Simulation summary

InGaAlP3 (space group I4mm) was studied in GGA-PBEsol, where its mean density of states in a window of roughly ±0.2 eV centred on EF equals 0.300 states/eV per atom.

Within r²SCAN, Cr2TaWN4 (space group P3m1) (remark: doubtful: the average over energy may be far from the value at the Fermi level itself, and can even change the other way) is found to have a mean density of states in a window of roughly ±0.2 eV centred on EF of 0.390 states/eV per atom.

W3Ge (space group Pm-3n) was studied in r²SCAN, where its mean density of states in a window of roughly ±0.2 eV centred on EF equals 0.448 states/eV per atom, its G_VRH equals 134.2 GPa, its Young's modulus (Voigt–Reuss–Hill average) equals 347.8 GPa, its single-crystal elastic constant C11 equals 521.3 GPa, its single-crystal elastic constant C12 equals 164.9 GPa and its single-crystal elastic constant C44 equals 110.9 GPa.

Within SCAN, Mg2Hg2ZnTe5 (space group R3m) is found to have a mean density of states in a window of roughly ±0.2 eV centred on EF of 0.448 states/eV per atom.

Sc2SbS (space group R-3m) (lattice fixed to that of Sc2BiS) was studied in SCAN, where its mean density of states in a window of roughly ±0.2 eV centred on EF equals 0.467 states/eV per atom and its mean Fermi speed equals 4.734 10⁵ m/s.

Ir5Ni (space group P4/mmm) (lattice fixed to that of Ir5Pt) was studied in r²SCAN, where its mean density of states in a window of roughly ±0.2 eV centred on EF equals 1.103 states/eV per atom.

ThPb (space group Pm-3m) was studied in GGA-PBEsol, where its mean density of states in a window of roughly ±0.2 eV centred on EF equals 1.671 states/eV per atom and its relative energy E_rel (reference: P4/mmm structure) equals 102.6 meV per atom.

Within r2SCAN-L, Cu3O2 (space group R-3m) is found to have a mean density of states in a window of roughly ±0.2 eV centred on EF of 0.438 states/eV per atom, a degree of spin polarisation around EF of -9.27 % and a highest spin moment of any atom of 0.213 μ_B.

YPd2Al (space group P6_3/mmc) (under biaxial strain of +2% in the (0001) plane, other dimensions fixed) was studied in HSE06, where its mean density of states in a window of roughly ±0.2 eV centred on EF equals 0.483 states/eV per atom, its energy relative to the unstrained structure equals 11.42 meV per atom and its mean in-plane stress (negative in compression) equals 4.671 GPa.

Within r²SCAN, Ba2Pt6Si (space group C2/m) is found to have a mean density of states in a window of roughly ±0.2 eV centred on EF of 0.280 states/eV per atom.

Within LDA, Ti5W (space group Amm2) is found to have a mean density of states in a window of roughly ±0.2 eV centred on EF of 1.465 states/eV per atom.

Within SCAN+rVV10, Co3Ag2Cu (space group C2/m) is found to have a mean density of states in a window of roughly ±0.2 eV centred on EF of 0.509 states/eV per atom, a degree of spin polarisation around EF of -49.87 % and a highest spin moment of any atom of 1.941 μ_B.

Ca2MgPt4Ge3 (space group P-4m2) (-1% (110) biaxial strain) was studied in r2SCAN+SOC, where its mean density of states in a window of roughly ±0.2 eV centred on EF equals 0.502 states/eV per atom.

Within LDA, Fe2Se3 (space group R-3) is found to have a mean density of states in a window of roughly ±0.2 eV centred on EF of 1.149 states/eV per atom, a degree of spin polarisation around EF of -18.02 % and a highest spin moment of any atom of 0.764 μ_B.

Sc2Cu6Ge (space group C2/m) (+3% uniaxial strain along [100]) was studied in GGA-PBEsol, where its mean density of states in a window of roughly ±0.2 eV centred on EF equals 0.474 states/eV per atom and its uniaxial normal stress (compression negative) equals 0.858 GPa.

Within HSE06, NbSnS3Se (space group P3m1) (lattice fixed to that of NbPtS3Se) is found to have a mean density of states in a window of roughly ±0.2 eV centred on EF of 0.297 states/eV per atom.

FeIr2Al3 (space group P4/mmm) was studied in HSE06 (remark: doubtful: the average over energy may be far from the value at the Fermi level itself, and can even change the other way), where its mean density of states in a window of roughly ±0.2 eV centred on EF equals 0.153 states/eV per atom.

Within SOGGA, Ta5AgIn4 (space group P4/mmm) is found to have a mean density of states in a window of roughly ±0.2 eV centred on EF of 0.569 states/eV per atom.

Within GGA-PBEsol, Y4PAsSb2 (space group P2/m) (lattice fixed to that of Sc4PAsSb2) is found to have a mean density of states in a window of roughly ±0.2 eV centred on EF of 0.182 states/eV per atom.

Y5N (space group R-3m) (-2.25% strain along the [1-100] axis, no transverse cell relaxation) was studied in HSE06, where its mean density of states in a window of roughly ±0.2 eV centred on EF equals 0.806 states/eV per atom, its energy relative to the unstrained structure equals 5.037 meV per atom and its uniaxial normal stress (compression negative) equals -2.750 GPa.

1T-PtSe2 (uniaxial [11-20] strain of +0.5%) was studied in MN12-L, where its mean density of states in a window of roughly ±0.2 eV centred on EF equals 0.069 states/eV per atom.

HfZn3Ga3 (space group R-3m) (under biaxial strain of -1.5% in the (0001) plane, other dimensions fixed) was studied in HSE06, where its mean density of states in a window of roughly ±0.2 eV centred on EF equals 0.212 states/eV per atom, its energy relative to the unstrained structure equals 6.155 meV per atom and its mean in-plane stress (negative in compression) equals -3.813 GPa.

HfMnCoRh (space group F-43m) (uniaxial [001] strain of -0.5%) was studied in GGA-PBEsol, where its mean density of states in a window of roughly ±0.2 eV centred on EF equals 0.532 states/eV per atom, its mean Fermi speed equals 3.111 10⁵ m/s, its degree of spin polarisation around EF equals 8.04 %, its highest spin moment of any atom equals 3.426 μ_B, its energy relative to the unstrained structure equals 0.068 meV per atom and its uniaxial normal stress (compression negative) equals -0.366 GPa.

Within LDA, HfNb2MoAs4 (space group Pmm2) (lattice fixed to that of TaNb2MoAs4) (remark: doubtful: the average over energy may be far from the value at the Fermi level itself, and can even change the other way) is found to have a mean density of states in a window of roughly ±0.2 eV centred on EF of 0.323 states/eV per atom.

Within PBEsol+SOC, PbZnSbF (space group P4/nmm) is found to have a mean density of states in a window of roughly ±0.2 eV centred on EF of 0.253 states/eV per atom.

Pt2Ni3In4 (space group P3m1) was studied in r2SCAN+rVV10, where its mean density of states in a window of roughly ±0.2 eV centred on EF equals 0.453 states/eV per atom.

Y4SeS4 (space group C2/m) was studied in GGA-PBEsol, where its mean density of states in a window of roughly ±0.2 eV centred on EF equals 0.373 states/eV per atom.

alpha-Cr (+4.5% shear deformation between [001] and [110]) was studied in BLYP, where its mean density of states in a window of roughly ±0.2 eV centred on EF equals 0.750 states/eV per atom, its mean Fermi speed equals 5.110 10⁵ m/s, its energy relative to the unstrained structure equals 5.019 meV per atom and its shearing stress equals 3.797 GPa.

Within v2-sregTM, Ru2HfVN4 (space group R3m) is found to have a mean density of states in a window of roughly ±0.2 eV centred on EF of 0.357 states/eV per atom, a degree of spin polarisation around EF of 99.31 % and a highest spin moment of any atom of 1.180 μ_B.

Within GGA-PBEsol, Ag3Sn (space group Fm-3m) (lattice fixed to that of Pd3Sn) is found to have a mean density of states in a window of roughly ±0.2 eV centred on EF of 0.203 states/eV per atom, a mean Fermi speed of 12.82 10⁵ m/s, a single-crystal elastic constant C11 of 209.1 GPa, a single-crystal elastic constant C12 of 213.1 GPa and a single-crystal elastic constant C44 of 100.1 GPa.

Ir3CuAl4 (space group Pmmm) was studied in vdW-DF-cx, where its mean density of states in a window of roughly ±0.2 eV centred on EF equals 0.377 states/eV per atom.

HfTiCSi (space group R3m) was studied in rev-vdW-DF2, where its mean density of states in a window of roughly ±0.2 eV centred on EF equals 0.415 states/eV per atom and its mean Fermi speed equals 4.696 10⁵ m/s.